DFT results

formula; space group; functional; remark; energy relative to the composition-weighted average of K2AlF5 and Ag2AlF5 in their P4/mmm forms [meV atom⁻¹]
AlAgKF5; Pmmm; PBE+D3(BJ); doubtful: the cell and its end members may not have kept one structure; -0.405